Calculated properties

Crystal	Symmetry	System	Method	Remark	Result
clean GaN(10-10)	-	O atom (bonded to C; O-C 1.14 Å; one of 2 alike) of intact adsorbed W(CO)6, coverage 1.01 per nm²	r²SCAN ΔSCF on r²SCAN+rVV10 geometries	its lab check passed, but had no case like this; at best metastable, as a reacted form is lower; less sure, as electrons probably drifted into a level that the hole pulls down	O 1s binding energy (referenced to the vacuum level of the adsorbate-free surface, calibrated to one measured line) 539.25 eV
ordered Hf0.5Zr0.5O2	Pc	F atom occupying an O lattice site (FO), on the O site with 1 Hf + 2 Zr neighbours at a mean 2.11 Å, net spin 1 μB at charge 0 and 0 μB at charge -1	DFT (r2SCAN)	one charge would lose its carrier to a band; from an extrapolated curve; such values missed their lab check	E(q = -1, R_eq of q = 0) − E(q = -1, R_eq of q = -1) 1.05 eV; Huang–Rhys factor in charge state -1, starting from the geometry of charge state 0 36
TaO(OH)2-NHTaO(OH)2 + HO2⁻ in water, Ta-N cleavage with the O-O bond of HO2⁻ preserved (cluster model of the oxidized surface of a nitride of Ta)	-	3 further explicit waters, etchant at 1 mol/L, a path on which the metal first binds the new group	r²SCAN-D4/SMD//B3LYP-D4	this method missed its lab check; includes the metal's uptake of water; the metal may hold too few waters; forms with a further bridge, which can be much lower, were left out	Gibbs free energy of the first transition state (Ta-O bond formation) relative to the separated reactants at 25 °C -137.3 kJ mol⁻¹; ΔG(INT1) at 25 °C relative to separated reactants (scissile bond intact, incoming non-water ligand coordinated to the metal) -162.9 kJ mol⁻¹; Gibbs energy ΔG of transition state 2 (transfer of hydrogen) relative to the infinitely separated reactants at 25 °C -157.1 kJ mol⁻¹; ΔG of the second intermediate vs. separated reactants (bond intact, new ligand other than H2O on the metal, 25 °C) -195.3 kJ mol⁻¹; Gibbs energy ΔG at 25 °C of the third intermediate referenced to the separated reactants (uncleaved bond, new ligand other than water at the metal centre) -207.5 kJ mol⁻¹
AlHI* → AlI* + H* on D0₂₃-ZrAl3(110), Al-terminated	-	-	r²SCAN+rVV10//rev-vdW-DF2	this method puts whole depositions too far uphill	energy of reaction with all species adsorbed separately 0.03 eV